DFT results

compound, case, functional, remark, result
TeOF4⁺ → O⁺ + TeF4 in the gas phase, -, ωB97M-V//ωB97X-D3(BJ), not checked against measurements, E_diss at 0 K 3.53 eV
clean AlN(10-10) surface, "C atom (in C2H7Si; bonded to 3 H and Si; one of 2 alike) of reacted SiHMe3 (split into C2H7Si (on Al and N) and CH3 (on Al)), at a coverage of 1.08/nm²", PBEsol ΔSCF on r2SCAN+rVV10 geometries, not checked against measurements; other products may be lower, core-level C 1s binding-energy shift (relative to C bonded to 3 H and Si in gaseous SiHMe3) -0.78 eV
one V atom on free-standing monolayer h-BN with a single B vacancy, -, RPBE on r2SCAN+rVV10 geometries, not checked against measurements; leaving the opening costs more, energy barrier for passing through the monolayer from the landing site 1.25 eV
the reaction CCHCHCC(CHC)CHO* → CCHCCHO* + CCHCHC* on Ru(10-15), -, harmonic transition-state theory on rev-vdW-DF2, this method missed its lab check on barriers, "200 °C forward rate constant, log10(k/s⁻¹) 7.6; 300 °C forward rate constant, log10(k/s⁻¹) 8.6; 400 °C forward rate constant, log10(k/s⁻¹) 9.3; 300 °C reverse rate constant per site at unit coverages, log10(k/s⁻¹) 2.6"
"HCHO on Si-terminated MnP-type RhSi(011), axes b < a < c", -, optB88-vdW//rev-vdW-DF2, the same calculation in rev-vdW-DF2 missed its lab check on binding energies, "ΔG_ads (harmonic approximation, 200 °C, 10 Pa) -0.30 eV; ΔG_ads (harmonic approximation, 300 °C, 10 Pa) -0.04 eV; ΔG_ads (harmonic approximation, 400 °C, 10 Pa) 0.22 eV"
gas-phase DEA reaction GeCl2(C2H4) + e⁻ → GeCl(C2H4) + Cl⁻, -, r2SCAN-D4//ωB97X-D3(BJ), not checked against measurements, thermochemical onset at 0 K -0.07 eV
hexagonal close-packed Ti, substitutional Hf atom (Hf_Ti), PBEsol, this method missed its lab check, "defect relaxation volume 5.0 Å3; formation energy sensitivity to equibiaxial tensile strain in the (001) plane, ∂E_form/∂ε -47 meV/%; formation energy change per unit tensile strain under [100] uniaxial stress -13 meV/%"
SF6 adsorbed on bare InP(110), "coverage 0.68 per nm², reacted: split into SF3 (unbound), 2 × F (on In) and F (on P), 3 S-F bonds opened", rev-vdW-DF2//r2SCAN+rVV10, the same calculation in r2SCAN+rVV10 missed its lab check; other products may be lower, energy change on reactive adsorption of the gas-phase molecule (negative if exothermic) -2.78 eV
tetragonal (P42/nmc) HfO2, "clamped to the polar phase's (101) plane at -2% biaxial strain, in its own lowest orientation", LDA, the same calculation in r2SCAN+rVV10 missed its lab check, "tr(ε^S)/3 (static, relative) 41.6; strain-clamped static relative permittivity normal to the film, c axis at about 45° to the normal 43.4; lowest principal static dielectric constant at constant strain 17.7; intermediate principal static dielectric constant at constant strain 46.3; largest principal static dielectric constant at fixed strain 60.8"
amorphous In-Ga-Zn oxide (In:Ga:Zn = 2:1:1), "O atom (bonded to 4 In; 3.35 Å from the defect) at an O vacancy (charge 0; the missing O was bonded to 1 In, 1 Ga and 1 Zn; nearest metals Zn at 1.5 Å, Ga at 1.7 Å, In at 2.1 Å, Ga at 2.9 Å and Zn at 3.5 Å)", LAK on r2SCAN geometries, such values missed their lab check; a learned potential made the glass, ¹⁷O quadrupole coupling constant (C_Q) -0.95 MHz
amorphous indium zinc oxide (1:3 In:Zn) with one O replaced by Cl, "fourfold oxygen site, bonds of 2.08, 2.11 and 2.35 Å to In and 2.15 Å to Zn before defect formation", HSE06, a learned potential made the glass; not checked against measurements; one site in one model; in a larger cell the conduction band may take its electrons, (+/-) CTL below the CBM -1.53 eV
bond scission of adsorbed SiHCl that gives SiCl* and H* on tungsten (110), -, harmonic transition-state theory on r2SCAN+rVV10//rev-vdW-DF2, the same calculation in rev-vdW-DF2 missed its lab check on barriers, "200 °C forward rate constant, log10(k/s⁻¹) 13.0; 300 °C forward rate constant, log10(k/s⁻¹) 13.1; 400 °C forward rate constant, log10(k/s⁻¹) 13.1; 300 °C reverse rate constant per site at unit coverages, log10(k/s⁻¹) 8.3"
glassy Ga2O3, "O atom (bonded to 3 Ga at 1.82 to 1.91 Å), pristine structure from quench run 1", LAK on r2SCAN geometries, such values missed their lab check; a learned potential made the glass, ¹⁷O quadrupole coupling constant (C_Q) 5.79 MHz
"wurtzite AlN alloyed with Sc at 50% of cation sites, with Sc filling contiguous (0001) planes in turn", "σ = 0, Al24Sc24N48 supercell", LDA, -, "static dielectric constant in the c-plane, strain-clamped 10.80; static dielectric constant parallel to c at constant strain, ε_∥^S 12.63"
reaction CNH2* → CNH* + H* on hexagonal MoSi2(10-11), -, non-spin-polarized r2SCAN+rVV10//rev-vdW-DF2, the same calculation in rev-vdW-DF2 missed its lab check; these minima needn't be the lowest, forward reaction barrier relative to the local minimum directly before the TS 1.086 eV; reverse barrier from the local minimum just after the transition state 0.119 eV
"H loss from cyclo[C(CC)CCH(O)CHCHCH]* to the surface, giving cyclo[C(CC)CCH(O)CCHCH]* + H*, on Mo(111)", -, optB88-vdW//rev-vdW-DF2, not checked against measurements, reaction energy at infinite separation of the adsorbed species 0.47 eV
La in place of Zr paired with a vacancy of O at the 180° domain wall on (010) in polar orthorhombic (Pca21) ZrO2, "with the tetragonal pattern reversed and the polar layers in register, which is locally Pbca, charge +1, defect at (0, 0, 0) and (-0.25, -0.25, 0.25) of the non-polar parent's cell, 3-fold O site, one defect per 54 Å² of wall", r2SCAN+rVV10, "not checked against measurements; uncorrected for its images' field, which can attract the wall; the defect changes its form as the wall passes", absolute domain-to-domain energy difference of the defect 0.001 eV
"amorphous multicomponent oxide with In, Ga and Zn cations in a mole ratio of 5:1:6", "In atom (with a share of the trapped electrons; neighbours O at 2.14, 2.17, 2.19 and 2.46 Å; nearest metal Zn at 2.54 Å; 1.52 Å from the defect) at an O vacancy (charge 0; the missing O was bonded to 1 In and 3 Zn; nearest metals In at 1.5 Å, Zn at 1.5 Å, Zn at 2.4 Å, Zn at 2.9 Å and In at 3.5 Å)", HSE06 ΔSCF on r2SCAN geometries, not checked against measurements; a learned potential made the glass; it may ionize in a larger cell, XPS chemical shift ΔE_b of the In 3d level relative to its mean in the defect-free film -0.62 eV
the gas-phase ion-pair formation e⁻ + Br2 → Br⁺ + Br⁻ + e⁻, parent molecule: bromine, B2GP-PLYP-D3(BJ)//ωB97X-D3(BJ), not checked against measurements, thermochemical onset at 0 K 10.23 eV
Ge, "substitutional S atom (S_Ge), total magnetic moment 1 μB for q = +1 and 0 μB for q = 0", DD-r2SCAN, it has rearranged away from the named sites; from an extrapolated curve; such values missed their lab check, Franck–Condon relaxation energy in charge state +1 after a vertical transition from charge state 0 0.59 eV
gas-phase dissociative electron attachment e⁻ + Hhfac → CF3CCHC(O)CF3⁻ + OH, parent molecule: hexafluoroacetylacetone (enol), B2GP-PLYP-D3(BJ)//ωB97X-D3(BJ), not checked against measurements, thermochemical onset at 0 K 2.13 eV
the gas-phase ion-pair formation e⁻ + SiMe2(SiMe3) → SiMe2⁻ + SiMe3⁺ + e⁻, -, B2GP-PLYP-D3(BJ)//ωB97X-D3(BJ), not checked against measurements, thermochemical onset at 0 K 8.17 eV
an O vacancy with added H near the interface of orthorhombic Hf0.5Zr0.5O2(100) on amorphous SiO2, 0.7 Å into the orthorhombic Hf0.5Zr0.5O2 from interface 1, HSE06, one site in one model; not checked against measurements, binding energy (positive if bound) relative to interstitial H 6.2 Å into the orthorhombic Hf0.5Zr0.5O2 (Fermi level at the CBM of orthorhombic Hf0.5Zr0.5O2) 0.42 eV
CH2 on the mixed nitrogen/titanium-terminated TiN (100) surface, -, optB88-vdW//rev-vdW-DF2, the same calculation in rev-vdW-DF2 missed its lab check, "formation energy (reference species: CH4(g), H2(g)) 1.91 eV"